DFT results

With r2SCAN+rVV10, we obtain for TaMnSe5 (P2_1/m, monoclinic) (+0.75% [010] uniaxial strain) (remark: not the ground state) an average DOS within approximately ±0.4 eV of the Fermi level of 0.278 states/eV per atom, a near-E_F spin polarization of 66.55 % and a maximum local spin moment of 3.804 μB.
With r2SCAN, we obtain for Ca2La2CuAgO8 (Amm2, orthorhombic) an average DOS within approximately ±0.4 eV of the Fermi level of 0.218 states/eV per atom.
With PBEsol, we obtain for MnRuPt6 (Fm-3m) (remark: doubtful) an average DOS within approximately ±0.4 eV of the Fermi level of 1.034 states/eV per atom.
With PBEsol, we obtain for Ag3Rh3Ir6Al4 (Cm, monoclinic) (at 2 gigapascals) an average DOS within approximately ±0.4 eV of the Fermi level of 0.851 states/eV per atom.
Calculations on LuLi6Se8 (Fm-3m, cubic) with HSE06 yield an average DOS within approximately ±0.4 eV of the Fermi level of 0.716 states/eV per atom.
Calculations on In2GaAs3 (C2/m, monoclinic) (at 4 gigapascals) with PBEsol yield an average DOS within approximately ±0.4 eV of the Fermi level of 0.292 states/eV per atom.
Calculations on ordered Sr1.5Ca0.5Au3Ag (F222, orthorhombic) (at 2 gigapascals) with r2SCAN yield an average DOS within approximately ±0.4 eV of the Fermi level of 0.334 states/eV per atom.
Calculations on Zr2PtNiSi4 (Cmc2_1, orthorhombic) ((001) biaxial strain, ε = +1.5%) with r2SCAN yield an average DOS within approximately ±0.4 eV of the Fermi level of 0.468 states/eV per atom, an energy relative to the unstrained structure of 4.900 meV atom⁻¹ and an average in-plane stress (σ_xx + σ_yy)/2 (tensile > 0) of 3.294 GPa.
Calculations on niobium dioxide (Pbca, orthorhombic) with r2SCAN yield an average DOS within approximately ±0.4 eV of the Fermi level of 0.538 states/eV per atom and a structural energy difference relative to the I41/a form of 81.66 meV atom⁻¹.
Calculations on ordered Sn0.5Ge0.5Pb2 (P-3m1, trigonal) (at 1 gigapascals) with HSE06 yield an average DOS within approximately ±0.4 eV of the Fermi level of 0.197 states/eV per atom.
Calculations on Pd2AlSn (P21/c) with r2SCAN+D3(BJ)-ATM yield an average DOS within approximately ±0.4 eV of the Fermi level of 0.262 states/eV per atom.
Calculations on PtTiNb2S8 (P3m1) (at 3 GPa) with rev-vdW-DF2 yield an average DOS within approximately ±0.4 eV of the Fermi level of 0.387 states/eV per atom.
With r2SCAN, we obtain for Ta3Mn8Cd (P3m1, trigonal) (remark: doubtful) an average DOS within approximately ±0.4 eV of the Fermi level of 0.896 states/eV per atom, a near-E_F spin polarization of 23.67 % and a maximum local spin moment of 2.413 μB.
With v2-sregTM, we obtain for YInIr2O7 (Imma, orthorhombic) an average DOS within approximately ±0.4 eV of the Fermi level of 0.453 states/eV per atom.
With HSE06, we obtain for HfNb6C2N5 (Imm2) (at 12 GPa) an average DOS within approximately ±0.4 eV of the Fermi level of 0.328 states/eV per atom.
With r2SCAN+rVV10, we obtain for Hf5PbSe8 (C2/m) (-2% biaxial strain in the (100) plane) an average DOS within approximately ±0.4 eV of the Fermi level of 0.385 states/eV per atom, an energy relative to the unstrained structure of 8.699 meV atom⁻¹ and an average in-plane stress (σ_xx + σ_yy)/2 (tensile > 0) of -3.149 GPa.